a mean-field microkinetic model on RPBE//rev-vdW-DF2 (worse than guessing on published processes) run on thermal atomic layer deposition of MoSi₂ on the Si-terminated (101̄1) surface of hexagonal MoSi₂ using sequential Mo(C₆H₆)₂, SiH₄ and H₂ pulses, doses: 10 Pa for 2 s then 100 Pa for 10 s then 100 Pa for 10 s, with 5 s purges (remark: this model missed its lab check; the model has no sink for the precursor's carbon, so any that stays limits growth; no growth of MoSi2; that may be false, as this functional puts deposition too far uphill) finished: net Mo deposition per ALD cycle at 100 °C = 0.00 atoms/nm², net Si deposition per ALD cycle at 100 °C = 0.00 atoms/nm², net Mo deposition per ALD cycle at 200 °C = 0.00 atoms/nm², net Si deposition per ALD cycle at 200 °C = 0.00 atoms/nm², net Mo deposition per ALD cycle at 300 °C = 0.00 atoms/nm², net Si deposition per ALD cycle at 300 °C = 0.00 atoms/nm²
a mean-field microkinetic model on RPBE//rev-vdW-DF2 (worse than guessing on published processes) run on thermal atomic layer deposition of Mo₂N from Mo(CO)₆ followed by NH₃ on the Mo/N-terminated (001) surface of β-Mo₂N, doses: 10 Pa for 2 s then 100 Pa for 10 s, with 5 s purges (remark: this model missed its lab check; the model lacks some of a nitride's states, so a lack of growth may be false; growth from the precursor alone may be false; the model has no sink for the precursor's carbon, so any that stays limits growth; saturation is unsure, as dense layers rebuild the surface; unlimited, CVD-like growth from an endless supply of gas, with solid Mo2C favoured; the precursor alone deposits more if its residues can form a compound; not yet steady) finished: net Mo deposition per ALD cycle at 400 °C = 7.0 atoms/nm², net N deposition per ALD cycle at 400 °C = 4.2 atoms/nm²
a mean-field microkinetic model on rev-vdW-DF2 (worse than guessing on published processes) run on MoI₄/SiH₂I₂ thermal ALD of Mo₅Si₃ (MoI₄ dosed first) on Si-terminated Mo₅Si₃(110), doses: 10 Pa for 2 s then 100 Pa for 10 s, with 5 s purges (remark: this model missed its lab check; growth from the precursor alone may be false; some by-products' volatility is assumed; no growth of Mo5Si3; that may be false, as this functional puts deposition too far uphill) finished: net Mo deposition per ALD cycle at 100 °C = 0.00 atoms/nm², net Si deposition per ALD cycle at 100 °C = 0.00 atoms/nm², net Mo deposition per ALD cycle at 200 °C = 0.00 atoms/nm², net Si deposition per ALD cycle at 200 °C = 0.00 atoms/nm², net Mo deposition per ALD cycle at 300 °C = 0.00 atoms/nm², net Si deposition per ALD cycle at 300 °C = 0.00 atoms/nm²
a mean-field microkinetic model on r²SCAN+rVV10//rev-vdW-DF2 (worse than guessing on published processes) run on two-step (AB) thermal ALD of Mo on single-crystal Mo(111), A = MoO₂Cl₂, B = H₂, doses: 10 Pa for 2 s then 100 Pa for 10 s, with 5 s purges (remark: this model missed its lab check; a real surface may go on oxidising; no growth of Mo, with solid MoO2 favoured; that may be false, as this functional puts deposition too far uphill) finished: net Mo deposition per ALD cycle at 200 °C = 0.0063 atoms/nm²